First-principles data

Within DFT-r2SCAN, KTaWO6 in Ima2 is found to have an incompressibility of 91 GPa.